| formula | symmetry | system | functional | remark | total energy with respect to the P21-ordered phase [meV per atom] |
|---|---|---|---|---|---|
| SiGeO4 | P1 | P1 configuration, 50% heteroatomic pairs | GGA-PBEsol | doubtful | -14.84 |
| Cd3ZnSe4 | Pc | - | LDA | doubtful: it includes the strain energy of another functional's geometry | 2.855 |